Crystal, Case, Method, Remark, Result
bare Ru(0001) slab, "reaction [C6H5O]* + Hf(NMe2)4 → NMe2* + [C6H5O]Hf(NMe2)3* (Hf(NMe2)4 = tetrakis(dimethylamido)hafnium) at a full inhibitor layer of phenol (bound by phenol → C6H5O* + ½ H2; 2.5 per nm²), less one molecule per cell,, 1.57 nm² periodic slab, gas held at 10 Pa", transition-state theory on optB88-vdW//r2SCAN+rVV10, not checked against measurements; an unconfirmed saddle; with estimated vibrations, "log10 of the net rate per site in s⁻¹, ignoring competing reactions (150 °C) -3.8; log10 of the net rate per site in s⁻¹, ignoring competing reactions (250 °C) -4.4; log10 of the net rate per site in s⁻¹, ignoring competing reactions (350 °C) -4.7"
amorphous HfO2 with 6.7×10¹⁴ OH/cm², "reaction O-[C3H9Si]* + GaMe3 → O-GaMe2* + [C3H9Si]Me (GaMe3 = trimethylgallium) at a full inhibitor layer of (dimethylamino)trimethylsilane (bound by SiMe3(NMe2) + H* → SiC3H9* + C2H7N; 2.5 per nm²), 1.19 nm² periodic slab, gas held at 10 Pa", transition-state theory on HSE06-D3(BJ)//r2SCAN+rVV10, not checked against measurements; one patch of a glass that a learned potential made; with estimated vibrations, "log10 of the net rate per site in s⁻¹, ignoring competing reactions (150 °C) -24.6; log10 of the net rate per site in s⁻¹, ignoring competing reactions (250 °C) -20.5; log10 of the net rate per site in s⁻¹, ignoring competing reactions (350 °C) -17.7"
"dried a-SiO2 with strained, exposed Si sites and 1.4 free OH/nm²", "reaction O-H* + Hf(NEtMe)4 → O-Hf(NEtMe)3* + HNEtMe (Hf(NEtMe)4 = tetrakis(ethylmethylamido)hafnium), 1.45 nm² periodic slab, gas held at 10 Pa", transition-state theory on r2SCAN+rVV10, this method missed its lab check on sticking probabilities; no saddle was found; one patch of a glass that a learned potential made; the path is probably at a poor site; the slab has a lower form, "log10 of the net rate per site in s⁻¹, ignoring competing reactions (150 °C) -1.2; log10 of the net rate per site in s⁻¹, ignoring competing reactions (250 °C) 2.2; log10 of the net rate per site in s⁻¹, ignoring competing reactions (350 °C) 3.9; log10 of the net rate per site in s⁻¹, ignoring competing reactions (450 °C) 4.0"
bare Cu(111) slab, "reaction Ru(tmm)(CO)3 → Ru(tmm)(CO)2* + CO* (Ru(tmm)(CO)3 = tricarbonyl(trimethylenemethane)ruthenium) at a full inhibitor layer of 1,3-dimethylimidazol-2-ylidene (bound by IMe → C5H7N2* + ½ H2; 3.4 per nm²), 1.48 nm² periodic slab, gas held at 10 Pa", transition-state theory on optB88-vdW//r2SCAN+rVV10, not checked against measurements; an unconfirmed saddle; with estimated vibrations, "log10 of the net rate per site in s⁻¹, ignoring competing reactions (150 °C) -13.9"
(111)-oriented TiN terminated by a full monolayer of fluorine instead of the next plane of nitrogen, "reaction F* + MoOCl4 → Cl* + MoOFCl3, 0.93 nm² periodic slab, gas held at 10 Pa", transition-state theory on r2SCAN+rVV10, this method missed its lab check on sticking probabilities; a lower path may exist; a structure isn't fully relaxed; an upper limit; includes a rearrangement of the surface; its electronic state is in doubt; other bonds change too; the path was followed in a higher electronic state; the product isn't quite the equation's; the saddle may be that of another motion; with estimated vibrations, "log10 of the net rate per site in s⁻¹, ignoring competing reactions (150 °C) 4.2; log10 of the net rate per site in s⁻¹, ignoring competing reactions (250 °C) 4.2; log10 of the net rate per site in s⁻¹, ignoring competing reactions (350 °C) 4.1; log10 of the net rate per site in s⁻¹, ignoring competing reactions (450 °C) 4.0"
bare W(110) slab, "reaction Hf(MeCp)2Me2 → C14H19Hf* + H* (by C-H scission; Hf(MeCp)2Me2 = dimethylbis(methylcyclopentadienyl)hafnium) at a full inhibitor layer of acetylacetone (enol) (bound by Hacac → C5H7O2* + ½ H2; 2.7 per nm²), 1.48 nm² periodic slab, gas held at 10 Pa", transition-state theory on optB88-vdW//r2SCAN+rVV10, "not checked against measurements; a product has no bond to the surface, and might desorb; assumes that the H is carried off; with estimated vibrations", "log10 of the net rate per site in s⁻¹, ignoring competing reactions (150 °C) -15.7; log10 of the net rate per site in s⁻¹, ignoring competing reactions (250 °C) -13.3; log10 of the net rate per site in s⁻¹, ignoring competing reactions (350 °C) -11.7"
bare Mo(110), "reaction Mo(CO)6 → Mo(CO)6* (between the inhibitors) at a full inhibitor layer of trimethylamine (bound by NMe3 → C3H8N* + ½ H2; 3.3 per nm²), 1.54 nm² cell, gas at 10 Pa", transition-state theory on r2SCAN+rVV10, "not checked against measurements; from a constrained structure, not a true saddle; the top may be a constrained point on the way into the layer; the top may be too high; with estimated vibrations", "log10 of the net rate per site in s⁻¹, ignoring competing reactions (150 °C) 4.0; log10 of the net rate per site in s⁻¹, ignoring competing reactions (250 °C) 3.0; log10 of the net rate per site in s⁻¹, ignoring competing reactions (350 °C) 2.0"
"(OH + H)/Si(100)-(2×1) (1 OH and 1 H per dimer, all OH on the same side of the row)", "reaction Si-H* + MoCl5 → Si-MoCl4* + HCl, 1.18 nm² periodic slab, gas held at 10 Pa", transition-state theory on r2SCAN+rVV10, "this method missed its lab check on sticking probabilities; a lower path may exist; a lower, reacted state exists; includes a surface proton's move; with estimated vibrations", "log10 of the net rate per site in s⁻¹, ignoring competing reactions (150 °C) -2.0; log10 of the net rate per site in s⁻¹, ignoring competing reactions (250 °C) 1.1; log10 of the net rate per site in s⁻¹, ignoring competing reactions (350 °C) 1.5; log10 of the net rate per site in s⁻¹, ignoring competing reactions (450 °C) 1.3"